{"compound": "PtPd2Ni5", "space_group": "Pmm2, No. 25", "system": "Pd_Pt^{0} center, 32-atom cell, from the pure elements", "method": "r²SCAN+rVV10", "remark": "doubtful: it includes the strain energy of another functional's geometry", "formation enthalpy [eV]": 0.32}
{"compound": "InGa3As2Sb2", "space_group": "Cmm2", "system": "neutral In-on-Ga antisite (site 2 of 2), 32-atom cell, from the pure elements", "method": "PBEsol", "formation enthalpy [eV]": 0.18}
{"compound": "ordered GaSe0.75S0.25", "space_group": "C2/m, No. 12", "system": "Va_Se^{0} center (site 2 of 3), 32-atom cell, from the pure elements", "method": "rVV10", "formation enthalpy [eV]": 2.69}
{"compound": "ZrPtIn", "space_group": "F-43m", "system": "neutral Pt vacancy, 24-atom cell, from the pure elements", "method": "r2SCAN", "formation enthalpy [eV]": 3.18}
{"compound": "BaTiNiAs2", "space_group": "I-4m2, No. 119", "system": "Ni_Ti^{0} center, 25-atom cell, from the pure elements", "method": "LDA", "remark": "doubtful: it includes the strain energy of another functional's geometry", "formation enthalpy [eV]": 2.17}
{"compound": "Y8Ge3PS4", "space_group": "R-3m", "system": "neutral S-on-Ge antisite, 32-atom cell, from the pure elements", "method": "r²SCAN+SOC", "remark": "doubtful: it includes the strain energy of another functional's geometry", "formation enthalpy [eV]": -2.65}
{"compound": "V15Rh", "space_group": "Pm-3m, No. 221", "system": "Va_V^{0} center (site 1 of 4), 32-atom cell, Rh-rich", "method": "SevenNet-l3i5 (machine-learned potential)", "formation enthalpy [eV]": 2.58}
{"compound": "Sn5Ge8C", "space_group": "Cm", "system": "neutral Ge-on-Sn antisite (site 1 of 5), 42-atom cell, from the pure elements", "method": "LDA", "remark": "doubtful: it includes the strain energy of another functional's geometry", "formation enthalpy [eV]": 0.93}
{"compound": "In7P3As4", "space_group": "R3m, No. 160", "system": "Va_P^{0} center (site 1 of 3), 42-atom cell, from the pure elements", "method": "PBEsol", "remark": "doubtful", "formation enthalpy [eV]": 2.28}
{"compound": "VB2F8", "space_group": "C2/m, No. 12", "system": "B_i^{0} center, 33-atom cell, from the pure elements", "method": "rVV10", "formation enthalpy [eV]": 2.94}
{"compound": "Ta2Nb4As3P3", "space_group": "C2, No. 5", "system": "P_As^{0} center (next to 4 Nb and 2 Ta), 36-atom cell, from the pure elements", "method": "r²SCAN+rVV10", "remark": "doubtful: it includes the strain energy of another functional's geometry", "formation enthalpy [eV]": -0.61}
{"compound": "Ca2AgZn3Sn4", "space_group": "P-4m2", "system": "neutral Sn vacancy (site 1 of 3), 30-atom cell, from the pure elements", "method": "PET-OMAD-S (machine-learned potential)", "remark": "doubtful: a label or description may not fit the structure that was computed", "formation enthalpy [eV]": 0.51}
{"compound": "Mg4CdZnSe6", "space_group": "P2/m", "system": "neutral Cu interstitial, 48-atom cell, from the pure elements", "method": "r²SCAN+D3(BJ)+SOC", "remark": "doubtful: it includes the strain energy of another functional's geometry", "formation enthalpy [eV]": 0.99}
{"compound": "YSc7", "space_group": "Fm-3m, No. 225", "system": "Va_Sc^{0} center (next to 10 Sc and 2 Y), 32-atom cell, Y-rich", "method": "MACE-MPA-0 (machine-learned potential)", "formation enthalpy [eV]": 1.72}
{"compound": "W2Mo3S6Se4", "space_group": "Cm", "system": "neutral W vacancy (next to 3 S and 3 Se), 30-atom cell, from the pure elements", "method": "PET-OMat-S+D3(BJ) (machine-learned potential)", "formation enthalpy [eV]": 5.24}
{"compound": "ScPdNi4", "space_group": "F-43m, No. 216", "system": "Va_Sc^{0} center, 24-atom cell, from the pure elements", "method": "r2SCAN", "formation enthalpy [eV]": 5.18}
{"compound": "NbWMo2Se8", "space_group": "Imm2", "system": "neutral Se vacancy (site 2 of 4), 24-atom cell, from the pure elements", "method": "r²SCAN+rVV10", "remark": "doubtful: the cell may not be fully relaxed", "formation enthalpy [eV]": 3.41}
{"compound": "Ca2Mg3Zn", "space_group": "R-3m", "system": "neutral Mg vacancy, 24-atom cell, from the pure elements", "method": "r2SCAN", "remark": "doubtful", "formation enthalpy [eV]": 1.01}
{"compound": "ordered Cd0.875Zn0.125S0.625Se0.375", "space_group": "P3m1, No. 156", "system": "Va_Cd^{0} center (site 3 of 7), 48-atom cell, from the pure elements", "method": "r2SCAN", "formation enthalpy [eV]": 4.45}
{"compound": "ordered Cd0.6Hg0.4Se0.2Te0.8", "space_group": "R3m, No. 160", "system": "Va_Cd^{0} center (next to 4 Te), 40-atom cell, from the pure elements", "method": "SOGGA", "remark": "doubtful: it includes the strain energy of another functional's geometry", "formation enthalpy [eV]": 2.39}
{"compound": "ZrTa5Mo6", "space_group": "C2/m, No. 12", "system": "Va_Ta^{0} center (site 2 of 3), 24-atom cell, from the pure elements", "method": "HSE06", "remark": "doubtful: it includes the strain energy of another functional's geometry", "formation enthalpy [eV]": 4.98}
{"compound": "Hf4Ru7Ge6", "space_group": "Im-3m, No. 229", "system": "Ru_Hf^{0} center, 34-atom cell, from the pure elements", "method": "r²SCAN+SOC", "remark": "doubtful: it includes the strain energy of another functional's geometry", "formation enthalpy [eV]": 3.98}
{"compound": "In2STe2", "space_group": "Fdd2, No. 43", "system": "S_i^{0} center, 30-atom cell, from the pure elements", "method": "LDA", "remark": "doubtful: it includes the strain energy of another functional's geometry", "formation enthalpy [eV]": -0.06}
{"compound": "Ti2CoNiSi2", "space_group": "Pmc21, No. 26", "system": "Co_Ni^{0} center, 24-atom cell, from the pure elements", "method": "HSE06", "remark": "doubtful: it includes the strain energy of another functional's geometry", "formation enthalpy [eV]": 0.65}